DFT results

At the DFT-r2SCAN level, Ga3 Yb1 in P6₃/mmc shows a ΔHf of -0.49 eV per atom.
According to DFT-HSE06, S2 Sc2 Se1 in Immm has a calculated bandgap of 2.13 eV.
According to DFT-HSE06, Ba2 O7 Ra2 in P4/nmm has a calculated Eg^dir of 3.42 eV.
According to DFT-r2SCAN, Au2 Hf1 Na1 in P4/nmm has a calculated bandgap of 0.00 eV.
According to DFT-r2SCAN, C3 Eu4 Mg1 P2 in C2 has a volume per atom of 20.4 Å³ per atom.
At the derived from HSE06, and from the study of a defect (r2SCAN+rVV10, against HSE06's band edges) level, the point defect In_Sn in Hf1 I18 Mg3 Sn4 in C2 shows an energy distance of the dopant acceptor level from the valence or conduction band edge, whichever is closer of 1.01 eV.
At the r2SCAN+rVV10 level, a (103)-oriented surface of Ir2 Os1 in I4/mmm shows a γ_surf of 3.18 J/m².
At the DFT-r2SCAN level, Ag7 Al6 La1 O14 in R3̄ shows a volume per atom of 12.0 Å³ per atom.
At the DFT-r2SCAN level, TiNi14Al in P4/mmm shows a total magnetic moment per atom of 0.42 μ_B/atom.
According to DFT-r2SCAN, a (32̄1̄2)-oriented surface of F1 Na1 O6 Sr6 in R3̄ has a γ_surf of 0.58 J/m².
According to DFT-r2SCAN, the (100) surface of V3Ni2Si in Fd-3m has a γ_surf of 2.44 J/m².
According to r2SCAN+rVV10, TlBiO3 in Pca21 has a crystallographic density Dx of 9.57 g/cm³, an energy relative to competing phases of 44 meV atom⁻¹ and an energy of cohesion of 3.74 eV per atom.
At the PET-MAD level, a (131)-oriented surface of Ga1 Ge2 Ru3 in Cmmm shows a machine learning force field (MLFF) energy of nondissociative CO adsorption at MLFF-relaxed geometries of -2.20 eV.
At the DFT-r2SCAN level, SnGe2Si in Pna21 shows a ΔHf of 0.05 eV per atom.
At the DFT-r2SCAN level, F1 Hf5 O29 Y1 Zr10 in P1 shows a shear modulus of 84 GPa and an E-modulus of 213 GPa.
According to DFT-r2SCAN, Ga3 Ni1 Sr1 in I4mm has a total magnetic moment per atom of 0.00 μ_B/atom.